When LiC in No. 71 (-0.8% (001) biaxial strain) is calculated with WC, the energy relative to the unstrained cell is 0.604 meV/atom and the mean in-plane stress, positive in tension is -1.074 GPa.
We ran PET-OMAD-S (machine-learned potential) on cadmium metaarsenate in No. 162 ([0001] axis strained uniaxially by +0.75%) and found that its energy relative to the unstrained cell is 0.262 meV/atom and its uniaxial stress, positive in tension is 0.983 GPa.
When YSeH in P-6m2 (+2.4% uniaxial strain along [11-20], other dimensions held) is calculated with optB86b-vdW, the energy relative to the unstrained cell is 4.834 meV/atom and the uniaxial stress, positive in tension is 3.931 GPa.
When NaInSe<sub>2</sub> in No. 166 (+2.4% (0001) biaxial strain) is calculated with PBE, the energy relative to the unstrained cell is 8.097 meV/atom and the mean in-plane stress, positive in tension is 2.059 GPa.
We ran PBEsol on B3 zinc(II) oxide (uniaxial [001] strain of +2%, laterally clamped) and found that its energy relative to the unstrained cell is 1.624 meV/atom and its uniaxial stress, positive in tension is 3.431 GPa.
We ran PET-OMat-S (machine-learned potential) on InBN<sub>2</sub> in No. 115 ((001)-plane biaxial strain: -3%, cell clamped out of plane) and found that its energy relative to the unstrained cell is 26.27 meV/atom and its mean in-plane stress, positive in tension is -14.72 GPa.
We ran r²SCAN on GaBAs2 in R3m (+3% uniaxial strain along [0001], other dimensions held) and found that its energy relative to the unstrained cell is 11.25 meV/atom and its uniaxial stress, positive in tension is 6.461 GPa.
When ordered ZnS<sub>0.5</sub>Te<sub>0.5</sub> in No. 156 ((0001)-plane biaxial strain: -3%, cell clamped out of plane) is calculated with Stillinger-Weber (force field), the energy relative to the unstrained cell is 41.91 meV/atom and the mean in-plane stress, positive in tension is -10.22 GPa.